{"formula": "amorphous Ga2O3", "case": "O atom (neighbours Ga at 1.90 Å (which has 5 O), Ga at 2.00 Å (5 O), Ga at 2.09 Å (5 O), Ga at 2.16 Å (4 O); 2.52 Å from the defect) at an O vacancy holding one H (charge 0; as H on metal; the missing O was bonded to 3 Ga; nearest metals Ga at 1.9 Å, Ga at 2.0 Å, Ga at 2.4 Å, Ga at 3.4 Å and Ga at 3.6 Å)", "xc": "r2SCAN", "remark": "a learned potential made the glass; it may ionize in a larger cell; this form is never the stable one in HSE06", "integrated s spin density within the atom's PAW sphere [electrons]": 0.008, "p contribution to the atom's net spin in its projector augmented-wave (PAW) sphere [electrons]": 0.038}
{"formula": "gas-phase dissociative electron attachment e⁻ + Me2S2 → CH3SS + CH3⁻", "case": "parent molecule: dimethyl disulfide", "xc": "r2SCAN-D4//ωB97X-D3(BJ)", "remark": "not checked against measurements", "Eth (thermochemical, 0 K) [eV]": 2.30}